First-principles data

## Si(100)-(2×1) with the dangling bond of every dimer atom saturated by one Cl, reacted butanal (inserted into a surface Si-Si bond), 0.85 nm⁻² coverage
r2SCAN on r2SCAN+rVV10 geometries results
remark: other products may be lower
vacuum level (VL) shift due to the adsorbate, referenced to the adsorbate-free surface: -0.37 eV

## OH-terminated m-HfO2(-111) (terminal OH: 2.3 nm⁻², bridging OH: 2.3 nm⁻²), intact adsorbed acetic acid, 0.76 nm⁻² coverage
r2SCAN on r2SCAN+rVV10 geometries results
remark: at best metastable, as a reacted form is lower
vacuum level (VL) shift due to the adsorbate, referenced to the adsorbate-free surface: -0.32 eV

## amorphous SiO2 with 4.1 OH per nm², adsorbed product of the step O-H* + O-HfI3* → (O)2HfI2* + HI (earlier: HfI4 binds at O-H and loses I as HI), coverage 0.69 per nm²
r2SCAN on r2SCAN+rVV10 geometries results
remark: one small patch, and a learned potential made the glass; the surface is metastable, as it has a lower form; the product may have lower forms
vacuum level (VL) shift due to the adsorbate, referenced to the adsorbate-free surface: 0.00 eV

## pristine AlN(10-10), reacted SiMe2(NMe2)2 (split into C4H12NSi (on Al and N) and C2H6N (on Al)), 1.08 nm⁻² coverage
r2SCAN on r2SCAN+rVV10 geometries results
remark: other products may be lower
vacuum level (VL) shift due to the adsorbate, referenced to the adsorbate-free surface: -0.80 eV

## β-Si3N4(0001) (6.0 NH2/nm², 6.0 NH/nm²), adsorbed product of the step N-SiH2I* + NH3 → N-SiH2(NH2)* + HI (earlier: SiH2I2 binds at N-H and loses I as HI), 0.67 nm⁻² coverage
r2SCAN on r2SCAN+rVV10 geometries results
remark: the product may have lower forms
vacuum level (VL) shift due to the adsorbate, referenced to the adsorbate-free surface: 0.05 eV

## a-Al2O3 (7.2 OH/nm²), intact adsorbed aniline, 0.90 nm⁻² coverage
r2SCAN on r2SCAN+rVV10 geometries results
remark: one small patch, and a learned potential made the glass; the surface is metastable, as it has a lower form
vacuum level (VL) shift due to the adsorbate, referenced to the adsorbate-free surface: -0.62 eV

## bare amorphous InGaZnO4 substrate, reacted Si(OEt)4 (split into C6H15O3Si (on O and Zn) and C2H5O (on Zn)), 0.86 nm⁻² coverage
r2SCAN on r2SCAN+rVV10 geometries results
remark: one small patch, and a learned potential made the glass; other products may be lower
vacuum level (VL) shift due to the adsorbate, referenced to the adsorbate-free surface: -1.07 eV